[r²SCAN+rVV10] amorphous Al2O3 with 7.2 OH per nm², surface Al atom (bonded to 4 O; 3.0 Å below the adsorbate-free surface's top heavy atom) beside reacted Hf(NEtMe)4 (turned into C12H33HfN4 (with H from the slab, on O)), coverage 0.45 per nm² (remark: one small patch, and a learned potential made the glass; the surface is metastable, as it has a lower form; other products may be lower): shortest bond length Al-O = 1.74 Å, longest bond length Al-O = 1.81 Å